{"formula": "Si3Ge (P-4m2) containing 1.5×10²¹ Tl atoms/cm³ in place of 4.17% of the Si atoms", "case": "ordered alloy host, neutral dopants in a periodic supercell, site with 2 Si and 2 Ge neighbors, lattice fixed at undoped r2SCAN values, C2v site, without spin-orbit coupling", "xc": "r2SCAN", "remark": "not checked against measurements; another form is close in energy, and other methods may prefer it", "shift on doping of the fourth-lowest level into which the valence band edge splits [eV]": 0.372, "spectral weight of the fourth-lowest level into which the valence band edge splits [%]": 38}